Simulation summary

LaNiO2 (P4/mmm) | HSE06 | D(E) averaged from about 0.2 eV below to about 0.2 eV above E<sub>F</sub>: 0.061 states/eV per atom | spin polarisation in the vicinity of the Fermi level: 71.94 % | largest single-site spin moment (m<sub>max</sub>): 1.023 μ_B
W (wolfram) (No. 227), ε<sub>biax</sub> = +0.75% in the (001) plane | PBEsol | D(E) averaged from about 0.2 eV below to about 0.2 eV above E<sub>F</sub>: 1.368 states/eV per atom | E(ε) − E(0): 0.865 meV/atom | ⟨σ<sub>∥</sub>⟩ (tension positive): 1.283 GPa
Cu<sub>4</sub>GeSiZr<sub>3</sub> (No. 174) | HSE06 | D(E) averaged from about 0.2 eV below to about 0.2 eV above E<sub>F</sub>: 0.266 states/eV per atom
Hf<sub>2</sub>Mn<sub>2</sub>Zn (No. 71) | vdW-DF-C09 | D(E) averaged from about 0.2 eV below to about 0.2 eV above E<sub>F</sub>: 1.099 states/eV per atom